{"compound": "periclase (magnesium oxide)", "system": "nitrogen replacing oxygen next to gallium replacing magnesium, charge -1, spin 1/2, about C4v symmetry, nucleus: Mg with 6 O at 1.97 to 2.12 Å, 4.46 Å from the atom with the most spin", "method": "PBEsol on HSE06 geometries", "remark": "this charge is never the stable one", "²⁵Mg nuclear quadrupole coupling constant [MHz]": -7.27, "atomic spin population (Voronoi partitioning) [electrons]": 0.012}